First-principles data

Task: estimate the DFT (PBE) result for C_N (next to 3 Si) in rhombohedral ordered Ge₁.₅Si₁.₅N₄ (R3) (1 in 16) (remark: doubtful: it includes the strain energy of another functional's geometry).
Answer: substitutional energy 2.44 eV

Q: What does PET-OMat-S (machine-learned potential) give for WMoN2 (R3)?
A: The enthalpy of formation is -0.38 eV per atom.